Simulation summary

## non-crystalline InGaZnO4 formed by cooling at 270 kelvin per picosecond, Ga atom (bonded to 4 O at 1.80 to 1.86 Å), no defects, quench #3
r2SCAN meta-GGA results
remark: such values missed their lab check; a learned potential made the glass
quadrupole coupling C_Q of ⁷¹Ga: 12.0 MHz
field-gradient asymmetry η: 0.60